First-principles data

amorphous multicomponent oxide with In, Ga and Zn cations in a mole ratio of 3:1:1, O atom (of a hydroxyl; neighbours In at 2.27 Å (which has 6 O), In at 2.28 Å (6 O), In at 2.62 Å (6 O); H at 0.972 Å; 0.97 Å from the defect) at interstitial H (charge +1; as a hydroxyl; nearest metals In at 2.6 Å, In at 2.6 Å, In at 3.0 Å, Ga at 3.2 Å and In at 3.8 Å), 1 eV broadening, energy scale calibrated to ZnO's measured peak by r²SCAN with half a core hole (remark: not checked against measurements; a learned potential made the glass) -> peak cross-section of the O K-edge absorption (1st of 3 peaks) 1.32 Mb, peak cross-section of the O K-edge absorption (2nd of 3 peaks) 1.23 Mb, peak cross-section of the O K-edge absorption (3rd of 3 peaks) 0.52 Mb
amorphous In2O3, O atom (of a hydroxyl; neighbours In at 2.17 Å (which has 6 O), In at 2.35 Å (6 O); H at 0.995 Å; 0.99 Å from the defect) at interstitial H (charge +1; as a hydroxyl; nearest metals In at 2.4 Å, In at 2.4 Å, In at 2.8 Å, In at 2.9 Å and In at 3.3 Å), 1 eV broadening, energy scale calibrated to ZnO's measured peak by r²SCAN with half a core hole (remark: not checked against measurements; a learned potential made the glass) -> peak cross-section of the O K-edge absorption (1st of 5 peaks) 0.83 Mb, peak cross-section of the O K-edge absorption (2nd of 5 peaks) 0.75 Mb, peak cross-section of the O K-edge absorption (3rd of 5 peaks) 1.12 Mb, peak cross-section of the O K-edge absorption (4th of 5 peaks) 1.07 Mb, peak cross-section of the O K-edge absorption (5th of 5 peaks) 0.50 Mb
amorphous indium-gallium oxide (1:1 In:Ga), O atom (neighbours Ga at 1.89 Å (which has 4 O), In at 2.05 Å (4 O), In at 2.10 Å (5 O); 2.53 Å from the defect) at an O vacancy (charge +2; the missing O was bonded to 3 In and 1 Ga; nearest metals In at 2.2 Å, Ga at 2.3 Å, In at 2.5 Å, In at 2.6 Å and Ga at 3.8 Å), 1 eV broadening, energy scale calibrated to ZnO's measured peak by LAK with a full core hole on r²SCAN geometries (remark: not checked against measurements; a learned potential made the glass) -> peak cross-section of the O K-edge absorption (1st of 4 peaks) 0.85 Mb, peak cross-section of the O K-edge absorption (2nd of 4 peaks) 0.93 Mb, peak cross-section of the O K-edge absorption (3rd of 4 peaks) 0.87 Mb, peak cross-section of the O K-edge absorption (4th of 4 peaks) 0.34 Mb
amorphous In-Ga-Zn oxide (In:Ga:Zn = 4:1:1), O atom (neighbours Zn at 2.02 Å (which has 5 O), In at 2.15 Å (6 O), In at 2.17 Å (6 O), In at 2.20 Å (5 O)), defect-free, quenched sample 4, rearranged to a lower form, 1 eV broadening, energy scale calibrated to ZnO's measured peak by r²SCAN with a full core hole (remark: not checked against measurements; a learned potential made the glass) -> peak cross-section of the O K-edge absorption (1st of 2 peaks) 1.01 Mb, peak cross-section of the O K-edge absorption (2nd of 2 peaks) 0.90 Mb
amorphous In-Ga-Zn oxide (In:Ga:Zn = 1:1:2), O atom (neighbours Zn at 1.90 Å (which has 4 O), In at 2.10 Å (6 O), In at 2.21 Å (6 O)), defect-free, quenched sample 1, 1 eV broadening, energy scale calibrated to ZnO's measured peak by r²SCAN with a full core hole (remark: not checked against measurements; a learned potential made the glass) -> peak cross-section of the O K-edge absorption (1st of 2 peaks) 0.94 Mb, peak cross-section of the O K-edge absorption (2nd of 2 peaks) 0.75 Mb
amorphous multicomponent oxide with In, Ga and Zn cations in a mole ratio of 1:3:2, O atom (of a hydroxyl; neighbours Zn at 2.08 Å (which has 5 O), In at 2.27 Å (6 O), In at 2.32 Å (6 O); H at 0.971 Å; 0.97 Å from the defect) at interstitial H (charge +1; as a hydroxyl; nearest metals Zn at 2.4 Å, In at 2.5 Å, In at 2.8 Å, Ga at 2.9 Å and Zn at 2.9 Å), 1 eV broadening, energy scale calibrated to ZnO's measured peak by r²SCAN with a full core hole (remark: not checked against measurements; a learned potential made the glass) -> peak cross-section of the O K-edge absorption (1st of 2 peaks) 1.31 Mb, peak cross-section of the O K-edge absorption (2nd of 2 peaks) 0.99 Mb
amorphous multicomponent oxide with In, Ga and Zn cations in a mole ratio of 5:1:3, O atom (of a hydroxyl; neighbours Zn at 2.01 Å (which has 4 O), In at 2.17 Å (5 O), In at 2.30 Å (6 O); H at 1.002 Å; 1.0 Å from the defect) at interstitial H (charge +1; as a hydroxyl; nearest metals Zn at 2.2 Å, Ga at 2.5 Å, In at 2.7 Å, In at 2.7 Å and In at 2.7 Å), 1 eV broadening, energy scale calibrated to ZnO's measured peak by r²SCAN with half a core hole (remark: not checked against measurements; a learned potential made the glass; the structure isn't a minimum in HSE06) -> peak cross-section of the O K-edge absorption (1st of 2 peaks) 0.83 Mb, peak cross-section of the O K-edge absorption (2nd of 2 peaks) 1.40 Mb
amorphous In-Zn oxide (In:Zn = 1:1), O atom (neighbours Zn at 1.99 Å (which has 3 O), In at 2.08 Å (5 O), In at 2.11 Å (5 O), Zn at 2.42 Å (4 O); 2.39 Å from the defect) at an O vacancy (charge 0; the missing O was bonded to 1 In and 3 Zn; nearest metals Zn at 1.5 Å, Zn at 1.7 Å, Zn at 1.7 Å, Zn at 2.7 Å and In at 3.0 Å), 1 eV broadening, energy scale calibrated to ZnO's measured peak by r²SCAN with a full core hole (remark: not checked against measurements; a learned potential made the glass; it may ionize in a larger cell; includes a lasting rearrangement of the glass) -> peak cross-section of the O K-edge absorption (1st of 2 peaks) 0.87 Mb, peak cross-section of the O K-edge absorption (2nd of 2 peaks) 0.51 Mb
amorphous multicomponent oxide with In, Ga and Zn cations in a mole ratio of 2:1:1, O atom (neighbours Ga at 2.01 Å (which has 5 O), In at 2.03 Å (4 O), In at 2.27 Å (5 O), In at 2.27 Å (5 O); 2.59 Å from the defect) at an O vacancy (charge 0; the missing O was bonded to 4 In; nearest metals In at 1.7 Å, In at 1.9 Å, In at 2.4 Å, In at 2.7 Å and In at 3.6 Å), 1 eV broadening, energy scale calibrated to ZnO's measured peak by r²SCAN with half a core hole (remark: not checked against measurements; a learned potential made the glass) -> peak cross-section of the O K-edge absorption (1st of 3 peaks) 0.85 Mb, peak cross-section of the O K-edge absorption (2nd of 3 peaks) 1.02 Mb, peak cross-section of the O K-edge absorption (3rd of 3 peaks) 0.91 Mb
amorphous multicomponent oxide with In, Ga and Zn cations in a mole ratio of 1:1:4, O atom (neighbours Ga at 1.82 Å (which has 4 O), Zn at 1.92 Å (4 O), In at 2.19 Å (6 O)), defect-free, quenched sample 2, 1 eV broadening, energy scale calibrated to ZnO's measured peak by LAK with a full core hole on r²SCAN geometries (remark: not checked against measurements; a learned potential made the glass) -> peak cross-section of the O K-edge absorption (1st of 4 peaks) 1.03 Mb, peak cross-section of the O K-edge absorption (2nd of 4 peaks) 0.77 Mb, peak cross-section of the O K-edge absorption (3rd of 4 peaks) 0.72 Mb, peak cross-section of the O K-edge absorption (4th of 4 peaks) 0.47 Mb
InGaZnO4 in the amorphous state, O atom (neighbours Ga at 1.91 Å (which has 4 O), Ga at 1.96 Å (5 O), Ga at 1.97 Å (3 O), In at 2.47 Å (6 O); 3.25 Å from the defect) at an O vacancy (charge 0; the missing O was bonded to 1 Ga and 3 Zn; nearest metals Ga at 1.5 Å, Zn at 1.5 Å, Zn at 2.6 Å, Zn at 2.7 Å and Ga at 3.6 Å), 1 eV broadening, energy scale calibrated to ZnO's measured peak by r²SCAN with half a core hole (remark: not checked against measurements; a learned potential made the glass) -> peak cross-section of the O K-edge absorption (1st of 3 peaks) 1.00 Mb, peak cross-section of the O K-edge absorption (2nd of 3 peaks) 1.11 Mb, peak cross-section of the O K-edge absorption (3rd of 3 peaks) 0.98 Mb
amorphous multicomponent oxide with In, Ga and Zn cations in a mole ratio of 4:2:3, O atom (of a hydroxyl; neighbours Zn at 1.89 Å (which has 4 O), Zn at 1.93 Å (4 O); H at 0.977 Å; 0.98 Å from the defect) at interstitial H (charge +1; as a hydroxyl; nearest metals Zn at 2.4 Å, Zn at 2.5 Å, Zn at 2.6 Å, In at 2.8 Å and In at 3.6 Å), 1 eV broadening, energy scale calibrated to ZnO's measured peak by LAK with a full core hole on r²SCAN geometries (remark: not checked against measurements; a learned potential made the glass; includes a lasting rearrangement of the glass) -> peak cross-section of the O K-edge absorption (1st of 2 peaks) 1.31 Mb, peak cross-section of the O K-edge absorption (2nd of 2 peaks) 0.46 Mb
Ga2O3 in the amorphous state, O atom (neighbours Ga at 1.91 Å (which has 4 O), Ga at 1.91 Å (4 O), Ga at 1.99 Å (5 O), Ga at 2.23 Å (5 O)), defect-free, quenched sample 3, 1 eV broadening, energy scale calibrated to ZnO's measured peak by r²SCAN with a full core hole (remark: not checked against measurements; a learned potential made the glass) -> peak cross-section of the O K-edge absorption (1st of 3 peaks) 1.43 Mb, peak cross-section of the O K-edge absorption (2nd of 3 peaks) 1.03 Mb, peak cross-section of the O K-edge absorption (3rd of 3 peaks) 0.41 Mb
amorphous multicomponent oxide with In, Ga and Zn cations in a mole ratio of 10:1:1, O atom (neighbours Ga at 1.86 Å (which has 4 O), In at 2.05 Å (5 O), In at 2.28 Å (6 O), In at 2.57 Å (6 O); 2.08 Å from the defect) at an O vacancy (charge +2; the missing O was bonded to 2 In and 1 Ga; nearest metals In at 2.0 Å, In at 2.2 Å, Ga at 2.3 Å, In at 3.6 Å and Zn at 3.8 Å), 1 eV broadening, energy scale calibrated to ZnO's measured peak by r²SCAN with half a core hole (remark: not checked against measurements; a learned potential made the glass; includes a lasting rearrangement of the glass) -> peak cross-section of the O K-edge absorption (1st of 3 peaks) 1.06 Mb, peak cross-section of the O K-edge absorption (2nd of 3 peaks) 0.85 Mb, peak cross-section of the O K-edge absorption (3rd of 3 peaks) 0.44 Mb
amorphous In-Zn oxide (In:Zn = 1:3), O atom (neighbours Zn at 1.96 Å (which has 4 O), Zn at 1.97 Å (4 O), Zn at 2.04 Å (4 O), In at 2.10 Å (6 O)), defect-free, quenched sample 3, 1 eV broadening, energy scale calibrated to ZnO's measured peak by r²SCAN with a full core hole (remark: not checked against measurements; a learned potential made the glass) -> peak cross-section of the O K-edge absorption (1st of 3 peaks) 0.88 Mb, peak cross-section of the O K-edge absorption (2nd of 3 peaks) 0.85 Mb, peak cross-section of the O K-edge absorption (3rd of 3 peaks) 0.32 Mb
amorphous In-Ga-Zn oxide (In:Ga:Zn = 2:2:1), O atom (of a hydroxyl; neighbours Ga at 1.83 Å (which has 4 O), In at 2.16 Å (6 O); H at 1.004 Å; 1.0 Å from the defect) at interstitial H (charge +1; as a hydroxyl; nearest metals Ga at 2.3 Å, Ga at 2.5 Å, Ga at 2.6 Å, In at 2.7 Å and In at 3.5 Å), 1 eV broadening, energy scale calibrated to ZnO's measured peak by r²SCAN with a full core hole (remark: not checked against measurements; a learned potential made the glass; includes a lasting rearrangement of the glass) -> peak cross-section of the O K-edge absorption (1st of 3 peaks) 0.78 Mb, peak cross-section of the O K-edge absorption (2nd of 3 peaks) 1.32 Mb, peak cross-section of the O K-edge absorption (3rd of 3 peaks) 0.42 Mb
amorphous multicomponent oxide with In, Ga and Zn cations in a mole ratio of 1:3:6, O atom (neighbours Zn at 1.88 Å (which has 4 O), Zn at 1.99 Å (4 O), Zn at 2.03 Å (4 O), Zn at 2.09 Å (4 O); 3.8 Å from the defect) at an O vacancy (charge 0; the missing O was bonded to 2 Ga and 2 Zn; nearest metals Ga at 1.4 Å, Ga at 1.6 Å, Zn at 2.1 Å, Zn at 2.5 Å and Zn at 3.3 Å), 1 eV broadening, energy scale calibrated to ZnO's measured peak by r²SCAN with a full core hole (remark: not checked against measurements; a learned potential made the glass) -> peak cross-section of the O K-edge absorption (1st of 3 peaks) 0.96 Mb, peak cross-section of the O K-edge absorption (2nd of 3 peaks) 0.92 Mb, peak cross-section of the O K-edge absorption (3rd of 3 peaks) 0.49 Mb
amorphous indium-gallium oxide (3:1 In:Ga), O atom (neighbours Ga at 1.92 Å (which has 5 O), Ga at 1.95 Å (5 O), In at 2.11 Å (5 O)), defect-free, quenched sample 1, 1 eV broadening, energy scale calibrated to ZnO's measured peak by r²SCAN with a full core hole (remark: not checked against measurements; a learned potential made the glass) -> peak cross-section of the O K-edge absorption (1st of 3 peaks) 0.99 Mb, peak cross-section of the O K-edge absorption (2nd of 3 peaks) 0.53 Mb, peak cross-section of the O K-edge absorption (3rd of 3 peaks) 0.73 Mb
amorphous multicomponent oxide with In, Ga and Zn cations in a mole ratio of 2:1:2, O atom (neighbours Ga at 1.83 Å (which has 4 O), Ga at 1.95 Å (5 O), In at 2.21 Å (6 O); 3.92 Å from the defect) at an O vacancy (charge 0; the missing O was bonded to 2 In, 1 Ga and 1 Zn; nearest metals Zn at 1.5 Å, In at 1.9 Å, Ga at 2.5 Å, In at 2.6 Å and Zn at 3.1 Å), 1 eV broadening, energy scale calibrated to ZnO's measured peak by r²SCAN with half a core hole (remark: not checked against measurements; a learned potential made the glass) -> peak cross-section of the O K-edge absorption (1st of 2 peaks) 1.15 Mb, peak cross-section of the O K-edge absorption (2nd of 2 peaks) 0.95 Mb
amorphous In-Ga-Zn oxide (In:Ga:Zn = 3:1:2), O atom (neighbours Ga at 1.87 Å (which has 4 O), In at 2.17 Å (5 O), In at 2.21 Å (6 O); 2.96 Å from the defect) at an O vacancy (charge 0; the missing O was bonded to 1 In, 1 Ga and 2 Zn; nearest metals Ga at 1.7 Å, Zn at 1.8 Å, Zn at 1.9 Å, In at 2.6 Å and Ga at 3.3 Å), 1 eV broadening, energy scale calibrated to ZnO's measured peak by r²SCAN with half a core hole (remark: not checked against measurements; a learned potential made the glass) -> peak cross-section of the O K-edge absorption (1st of 3 peaks) 0.95 Mb, peak cross-section of the O K-edge absorption (2nd of 3 peaks) 1.04 Mb, peak cross-section of the O K-edge absorption (3rd of 3 peaks) 0.43 Mb